Computed values

According to PBE+U, MnCu2Nb2O8 in C2/c has a net magnetization of 0.23 μ_B/atom.

At the revPBE level, Ni8CoFe2Cr in P4/mmm, tetragonal shows a net magnetization of 1.03 μ_B/atom.